DFT results

formula & case & method & length of the shortest adsorbate-to-surface Si-Ir bond [Å] \\
\hline
Si$_{2}$H$_{6}$ over Ir(111) partly covered by a (2×2) O adlayer of one-quarter monolayer in fcc threefold hollows & coverage 0.98 per nm², reacted: split into SiOH (with O from the surface, on Ir), 4 × H (on Ir) and SiH (on Ir and O), 4 Si-H and 1 Si-Si bonds opened & RPBE & 2.38 \\